Q: What does GGA-PBEsol give for CaHfMoO6 (space group F-43m)?
A: The mean atomic volume is 13.6 Å³ per atom.

In the lab, unstrained Mn3Pt (Cu3Au type, Pm-3m) shows an ordered moment of 3 μB (for Mn, 77 K, atomically ordered).
Q: What does r²SCAN give for Mn3Pt (space group P-4m2) (biaxially strained by -2.25% in the (001) plane)?
A: The N(E) within ~0.4 eV of EF is 0.624 states/eV per atom and the max. atomic spin moment ms is 3.421 Bohr magnetons.

Task: estimate the GLLB-SC result for Ge2N2O (space group Imm2) (+3% uniaxial strain parallel to [010]).
Answer: conduction-band effective mass 0.34 m₀

Task: estimate the HSE06@PBE result for BaPb2C2O6F2 (space group R-3m) (biaxially strained by -0.75% in the (10-10) plane).
Answer: theoretical energy gap 5.25 eV